Calculated properties

| formula | system | theory | remark | energy relative to AbBcA BcCaB stacking [meV per unit cell] | interlayer spacing d (between the facing atomic planes) [Å] | dipole potential step (upper vacuum relative to lower vacuum) [mV] |
|---|---|---|---|---|---|---|
| bilayer of α-In2Se3-type Ga2S3 (fourfold side down) in AbBcA AbBcA stacking | stacking listed bottom to top, anions in uppercase | r2SCAN+rVV10 | not checked against measurements | 69.76 | 3.808 | -3167.9 |